* CoSrN (P42/mmc): r2SCAN meta-GGA solar absorptivity of the opaque material 62 %, visible light transmittance of a 10 nm film 28 %, width of the hyperbolic frequency range 0.00 eV, ⟨ε2^inter⟩ (800–2500 nm) 9.2